Computed values

Task: estimate the HISS result for an N dangling bond (backed by two Si) with added H near the interface of Si3N4 on the polar faces of Al0.25Ga0.75N (2.6 Å into the amorphous Si3N4 from interface 2, the N face, (000-1), of Al0.25Ga0.75N against Si3N4) (remark: one site in one model; shallow levels aren't counted; a lower structure may be missing; a form with H as a separate proton is probably lower).
Answer: sole stable charge state within the Al0.25Ga0.75N band gap 0.00 e